crystal & system & method & remark & result \\
\hline
amorphous SiO2 with 4.1 Si-CH3 groups/nm² & C atom (in C6H10; bonded to 3 H and C; one of 2 alike) of reacted 3-hexyne (turned into C7H13 (with CH3 from the slab, on Si)), coverage 0.69 per nm² & r2SCAN on r2SCAN+rVV10 geometries & one small patch, and a learned potential made the glass; other products may be lower & Bader charge of C (ground state) 0.00 e; Bader charge of C (with the core hole, counting its charge) -1.09 e; adsorbate's gain of Bader electrons with the core hole (which overstates the charge transfer) 0.12; range of the initial-state C 1s shifts over the like atoms (highest less lowest) 0.24 eV \\
Ru(0001), with a quarter layer of O in hcp hollows (2×2) & C atom (in C9H15Pt; bonded to 3 C and Pt, and to Ru of the surface) of the adsorbed product of the step Pt(MeCp)Me3 → C9H15Pt* + H* (Pt(MeCp)Me3 dissociates at a C-H bond of the ring's methyl), coverage 0.99 per nm² & r2SCAN on r2SCAN+rVV10 geometries & the product may have lower forms & Bader charge of C (ground state) -0.20 e; Bader charge of C (with the core hole, counting its charge) -1.21 e; adsorbate's gain of Bader electrons with the core hole (which overstates the charge transfer) 0.63 \\
bare Mo(110) & C atom (bonded to 3 H and C; one of 2 alike) of intact adsorbed tricarbonyl(2,3-dimethylbutadiene)ruthenium, coverage 0.89 per nm² & r2SCAN on r2SCAN+rVV10 geometries & at best metastable, as a reacted form is lower & Bader charge of C (ground state) 0.00 e \\
hydroxylated α-Al2O3(0001) slab carrying 15.3 bridging OH groups per square nanometer of surface & C atom (in C6H16HfN2; bonded to 2 H, N and C; C-N 1.45 Å, C-C 1.53 Å) of the adsorbed product of the step O-H* + O-Hf(NEtMe)3* → (O)2Hf(NEtMe)2* + HNEtMe (earlier: Hf(NEtMe)4 binds at O-H and loses NEtMe as HNEtMe), coverage 0.73 per nm² & r2SCAN on r2SCAN+rVV10 geometries & the product may have lower forms & Bader charge of C (ground state) 0.44 e; Bader charge of C (with the core hole, counting its charge) -0.72 e; adsorbate's gain of Bader electrons with the core hole (which overstates the charge transfer) 0.15 \\
Ir(111)-(2×2)-O (θ = 1/4, fcc sites) & C atom (bonded to N and 2 C; C-N 1.36 Å, C-C 1.40 to 1.41 Å) of intact adsorbed benzotriazole, coverage 0.98 per nm² & r2SCAN on r2SCAN+rVV10 geometries & - & Bader charge of C (ground state) 0.52 e; Bader charge of C (with the core hole, counting its charge) -0.82 e; adsorbate's gain of Bader electrons with the core hole (which overstates the charge transfer) 0.67 \\
TiN(100) (clean surface) & C atom (bonded to 3 H and C; one of 3 alike) of intact adsorbed NEt3, coverage 0.86 per nm² & r2SCAN on r2SCAN+rVV10 geometries & - & Bader charge of C (ground state) -0.02 e \\
hydroxylated monoclinic HfO2(-111) surface (2.3 terminal OH/nm², 2.3 bridging OH/nm²) & C atom (bonded to 3 H and C; one of 2 alike) of intact adsorbed acetylacetone (enol), coverage 0.76 per nm² & r2SCAN on r2SCAN+rVV10 geometries & at best metastable, as a reacted form is lower; a bond of the surface opens & Bader charge of C (ground state) 0.09 e; Bader charge of C (with the core hole, counting its charge) -1.07 e; adsorbate's gain of Bader electrons with the core hole (which overstates the charge transfer) 0.18; range of the initial-state C 1s shifts over the like atoms (highest less lowest) 0.29 eV \\